Co1 Ir1 La8 Pd2 (space group No. 10)
functional: r²SCAN
Pd quadrupolar coupling constant CQ (absolute value): 274 MHz
highest Pd NQR frequency: 79.3 MHz

Pd4 Si3 Y2 Zn1 (space group No. 115)
functional: r²SCAN
Y 4d partial density of states at the Fermi level per eV per Y atom: 0.74
Pd 4d partial density of states at the Fermi level per eV per Pd atom: 0.26
Zn 3d partial density of states at the Fermi level per eV per Zn atom: 0.012
Si 3p partial density of states at the Fermi level per eV per Si atom: 0.43

As1 La6 P2 Se3 (space group No. 12)
functional: r²SCAN+rVV10
calculated band gap: 0.0 eV

Ni3Mo2O8(TeO3) (space group C2/m)
functional: r²SCAN+U
pressure coefficient of the band gap dE_g/dP: -27.8 meV/GPa
calculated dE_g/d ln V: 2.86 eV
calculated derivative of the smallest direct gap with respect to ln V: 3.14 eV
logarithmic volume derivative of the magnetic moment: 0.00
B: 103 GPa